Calculated properties

Compound & Method & Result \\
\hline
addition MoOF$_4$(g) + SiH$_2$Cl$_2$(g) → Mo(SiH$_2$ClO)ClF$_4$(g) & ωB97X-D3(BJ) & q(Mo) (Hirshfeld, product) 1.05 e; q(Si) (Hirshfeld, product) 0.43 e \\
gas-phase oxidative addition MoCp2 + SiH2Cl2 → Mo(SiH2Cl)Cp2Cl & ωB97X-D3(BJ) & q(Mo) (Hirshfeld, product) 0.38 e \\